Calculated properties

Q: What does r²SCAN+rVV10 give for SrLaF5 (space group P4/mmm, no. 123)?
A: The magnetic moment per atom is 0.00 μ_B/atom.

Q: What does r2SCAN give for K2CoO2 (space group Ibam, no. 72)?
A: The magnetic moment per atom is 0.00 μ_B/atom.

Task: estimate the r2SCAN result for V2H (space group P-4m2, no. 115).
Answer: magnetic moment per atom 0.00 μ_B/atom

Q: What does HSEsol give for SnGe2Cl4 (space group P-3m1, no. 164)?
A: The magnetic moment per atom is 0.00 μ_B/atom.

Task: estimate the r²SCAN+U result for BaFeBO4 (space group P31c).
Answer: magnetic moment per atom 0.00 μ_B/atom

Task: estimate the r²SCAN+rVV10 result for CsAgO (space group I4/mmm, no. 139).
Answer: magnetic moment per atom 0.00 μ_B/atom

Q: What does r2SCAN give for cubic elpasolite Cs2NaLaBr6 (space group Fm-3m, no. 225)?
A: The magnetic moment per atom is 0.00 μ_B/atom.

Task: estimate the PBE result for cubic Laves phase CuBe2.
Answer: magnetic moment per atom 0.00 μ_B/atom

Q: What does r2SCAN give for SrSmAl8 (space group C2/m, no. 12) (remark: 4f moments left out)?
A: The magnetic moment per atom is 0.00 μ_B/atom.

Q: What does r2SCAN give for BeMn2S4 (space group Fd-3m, no. 227)?
A: The magnetic moment per atom is 1.14 μ_B/atom.

Task: estimate the r2SCAN result for Tl3PS4 (space group I-43m).
Answer: magnetic moment per atom 0.00 μ_B/atom

Q: What does r2SCAN give for LiCuGe (space group F-43m, no. 216)?
A: The magnetic moment per atom is 0.00 μ_B/atom.